| compound | space group | functional | result |
|---|---|---|---|
| ordered Hf0.5Zr0.5Pb2 | P-1 | PET-OMAD-S (machine-learned potential) | Voigt–Reuss–Hill shear modulus 20.26 GPa; modulus of elasticity (Hill average) 55.65 GPa; maximum zone-centre vibrational frequency of the computational cell 147.6 cm-1; mixing enthalpy with respect to Cmcm ZrPb2 and Cmcm HfPb2 -2.877 meV atom⁻¹; Poisson's ratio (Voigt–Reuss–Hill average) 0.373; aggregate compressional wave velocity VP 2.855 km/s |
| Ti2PtAgAl2 | P-6m2 | EAM (force field) | Voigt–Reuss–Hill shear modulus 25.24 GPa; modulus of elasticity (Hill average) 69.71 GPa; elastic modulus C11 151.4 GPa; elastic modulus C12 90.72 GPa; elastic modulus C13 55.22 GPa; elastic modulus C33 172.1 GPa |
| ordered KNaSe0.5Te0.5 | P4mm | DFT-PBEsol | Voigt–Reuss–Hill shear modulus 10.98 GPa; modulus of elasticity (Hill average) 27.84 GPa; elastic modulus C11 37.36 GPa; elastic modulus C12 6.48 GPa; elastic modulus C13 14.72 GPa |
| ordered NaCaAs0.25P0.75 | P-43m | DFT-PBEsol | Voigt–Reuss–Hill shear modulus 24.11 GPa; modulus of elasticity (Hill average) 59.85 GPa; maximum zone-centre vibrational frequency of the computational cell 252.4 cm-1; mixing enthalpy with respect to F-43m NaCaP and F-43m NaCaAs 1.495 meV atom⁻¹; Poisson's ratio (Voigt–Reuss–Hill average) 0.241; aggregate compressional wave velocity VP 5.585 km/s |
| Sr2AlNbO6 | P4/mmm | MACE-MPA-0 (machine-learned potential) | Voigt–Reuss–Hill shear modulus 97.29 GPa; modulus of elasticity (Hill average) 242.2 GPa; Poisson's ratio (Voigt–Reuss–Hill average) 0.245; aggregate compressional wave velocity VP 7.452 km/s; vt (polycrystal) 4.332 km/s; Debye temperature from elastic constants 616.1 K |
| BaMg2Sb2 | I4/mmm | DFT-PBEsol | Voigt–Reuss–Hill shear modulus 18.09 GPa; modulus of elasticity (Hill average) 46.71 GPa; elastic modulus C11 79.84 GPa; elastic modulus C12 14.41 GPa; elastic modulus C13 22.11 GPa |
| ordered Sr2.5Ca0.5SnO | I4/mmm | DFT-PBEsol | Voigt–Reuss–Hill shear modulus 40.46 GPa; modulus of elasticity (Hill average) 95.76 GPa; maximum zone-centre vibrational frequency of the computational cell 337.5 cm-1; mixing enthalpy with respect to Pm-3m Ca3SnO and Pm-3m Sr3SnO 10.36 meV atom⁻¹; Poisson's ratio (Voigt–Reuss–Hill average) 0.183; aggregate compressional wave velocity VP 4.651 km/s |
| Sr2Au2PAs | P-6m2 | DFT-PBEsol | Voigt–Reuss–Hill shear modulus 38.09 GPa; modulus of elasticity (Hill average) 96.25 GPa; elastic modulus C11 155.7 GPa; elastic modulus C12 65.02 GPa; elastic modulus C13 33.26 GPa; elastic modulus C33 81.17 GPa |
| SrYPtGa | Amm2 | PET-OMAD-S (machine-learned potential) | Voigt–Reuss–Hill shear modulus 21.00 GPa; modulus of elasticity (Hill average) 55.09 GPa; Poisson's ratio (Voigt–Reuss–Hill average) 0.312; aggregate compressional wave velocity VP 3.252 km/s; vt (polycrystal) 1.700 km/s; Debye temperature from elastic constants 193.1 K |
| Ca3SnGe2Te6 | P1 | PET-MAD-S 1.6 (machine-learned potential) | Voigt–Reuss–Hill shear modulus 22.61 GPa; modulus of elasticity (Hill average) 55.39 GPa; maximum zone-centre vibrational frequency of the computational cell 179.7 cm-1; mixing enthalpy with respect to Pm CaGeTe2 and Pm CaSnTe2 2.114 meV atom⁻¹; Poisson's ratio (Voigt–Reuss–Hill average) 0.225; aggregate compressional wave velocity VP 3.550 km/s |
| HgSnAs2 | I-42d | DFT-PBEsol | Voigt–Reuss–Hill shear modulus 24.01 GPa; modulus of elasticity (Hill average) 62.93 GPa; elastic modulus C11 75.64 GPa; elastic modulus C12 45.38 GPa; elastic modulus C13 45.21 GPa; elastic modulus C33 74.63 GPa |
| PdCuIn4 | I422 | DFT-PBEsol | Voigt–Reuss–Hill shear modulus 22.34 GPa; modulus of elasticity (Hill average) 61.80 GPa; elastic modulus C11 125.0 GPa; elastic modulus C12 70.73 GPa; elastic modulus C13 73.88 GPa; elastic modulus C33 106.8 GPa |
| Ca2MgSe3 | Cc | DFT-PBEsol | Voigt–Reuss–Hill shear modulus 5.96 GPa; modulus of elasticity (Hill average) 16.97 GPa; maximum zone-centre vibrational frequency of the computational cell 268.7 cm-1; mixing enthalpy with respect to F-43m MgSe and F-43m CaSe 14.15 meV atom⁻¹; Poisson's ratio (Voigt–Reuss–Hill average) 0.424; aggregate compressional wave velocity VP 3.882 km/s |
| Mo2Ni | I4/mcm | PET-OMat-S (machine-learned potential) | Voigt–Reuss–Hill shear modulus 72.29 GPa; modulus of elasticity (Hill average) 196.2 GPa; elastic modulus C11 318.8 GPa; elastic modulus C12 215.4 GPa; elastic modulus C13 172.7 GPa; elastic modulus C33 302.1 GPa |
| pyrite-type MgO2 | - | PET-OMAD-S (machine-learned potential) | Voigt–Reuss–Hill shear modulus 84.25 GPa; modulus of elasticity (Hill average) 208.2 GPa; elastic modulus C11 241.4 GPa; elastic modulus C12 76.34 GPa; elastic modulus C44 85.42 GPa; Poisson's ratio (Voigt–Reuss–Hill average) 0.236 |
| MgScIrRh | F-43m | SevenNet-l3i5 (machine-learned potential) | Voigt–Reuss–Hill shear modulus 39.86 GPa; modulus of elasticity (Hill average) 109.1 GPa; elastic modulus C11 169.4 GPa; elastic modulus C12 123.0 GPa; elastic modulus C44 57.30 GPa; Poisson's ratio (Voigt–Reuss–Hill average) 0.369 |